Simulation summary

crystal; case; method; remark; maximum depth d_max of Ar below the topmost host atom (negative above it) [Å]
Si0.5Ge0.5(100)-(2×1), with one Cl on each dimer atom; one impact of a neutral 25 eV Ar atom, incident along the normal, on a line that passes 0.53 Å from Cl 2.0 Å above the top and 1.22 Å from Ge at the top, slab at 0 K; r2SCAN molecular dynamics; "the slab is thin for this impact; one trajectory, not a mean"; -2.91